When Sn2Si3Ge3 [Cm, No. 8] is calculated with SCAN (remark: doubtful: it includes the strain energy of another functional's geometry), the mixing enthalpy with respect to Cm SnSi3 and Cm SnGe3 is -5.454 meV/atom.